Calculated properties

## InScY6N8 [P2/m], N-site Si (Si_N) (site 3 of 4), 1 in 16
optB88-vdW results
cell spin magnetic moment: 0.999 Bohr magnetons
maximum site-projected spin moment: 0.251 Bohr magnetons

## sodium hexafluorozirconate (Na2ZrF6) [P-31m], neutral vacancy on the Na sublattice (V_Na), 27-atom cell, from the pure elements
r²SCAN results
defect formation energy: 7.5 eV

## SnCdPbTe3(010) slab [Imm2], 6.3 Å film
DFT-LDA results
ionization energy: 4.6 eV

## HfMn4P2 [P42/mnm], (001) surface, 9.0 Å film
PET-OMat-S (machine-learned potential) results
E_surf: 2.5 J/m²